Calculated properties

At the r2SCAN level, AsFO₄Ti (C2/c, #15) (calculated at 300 K) shows a median speed (heat carriers along the worst direction) of 1.6 km/s and a median lifetime (heat carriers along the worst direction) of 5.1 ps.
According to r²SCAN+rVV10, indium antimonide-IV (Cmcm, #63) (calculated at 300 K) (remark: metallic, and in good metals electrons carry most of the heat; the lattice part leaves out scattering by electrons, so may be too high) has an electronic thermal conductivity by Wiedemann Franz at 300 K (r2SCAN) of 26 W/(m K), a lattice thermal conductivity of 1.8 W/(m K), an isotopically pure lattice thermal conductivity of 1.8 W/(m K), a lattice thermal conductivity in 100 nm grains of 1.5 W/(m K), a lattice thermal diffusivity of 1.2 mm²/s, an isochoric heat capacity of 1.46 MJ/(m³ K) and a heat capacity weighted anharmonic linewidth percent of frequency of 6.4. Experimentally, InSb (cubic, F-43m) has a thermal conductivity of 0.17 W/(cm K) (300 K).
At the r2SCAN level, CCr₂PrSi₂ (P4/mmm, #123) shows a rms displacement along one axis at 0 K (Pr) of 0.032 Å, a rms displacement along one axis at 0 K (Cr) of 0.039 Å, a rms displacement along one axis at 0 K (Si) of 0.047 Å and a rms displacement along one axis at 0 K (C) of 0.055 Å.
At the HSE06 + SOC level, electrons in BaSrZnAs2 (Cmc21) shows a Seebeck coefficient at 300 K (doping 1e+18 per cm³) of -394 μV/K, a Seebeck coefficient at 300 K (doping 1e+19 per cm³) of -210 μV/K and a Seebeck coefficient at 300 K (doping 1e+20 per cm³) of -72 μV/K.
At the r2SCAN level, AsBaF₅ (P1̄, #2) (calculated at 300 K) shows a median free path (heat carriers) of 5.1 nm, a median speed (heat carriers) of 1.7 km/s and a median lifetime (heat carriers) of 2.9 ps.
At the r²SCAN+rVV10 level, stibioclaudetite (AsO₃Sb) (P2₁/c, #14) (calculated at 300 K) shows a median speed (heat carriers along the best direction) of 1.5 km/s and a median lifetime (heat carriers along the best direction) of 9.0 ps.
According to r2SCAN, GeO₁₆Si₇ (P3₁21, #152) has a specific heat at 300 K of 0.691 J/(g K).
At the r²SCAN + SOC level, electrons in Hf7TiO16 (P1) (remark: The electrons are so heavy that they may hop rather than move in bands, which the calculation assumes) shows a highest power factor over relaxation time (300 K) of 4.0 ×10¹⁰ W/(m K² s), a highest power factor over relaxation time (600 K) of 3.8 ×10¹⁰ W/(m K² s) and a highest power factor over relaxation time (900 K) of 3.1 ×10¹⁰ W/(m K² s).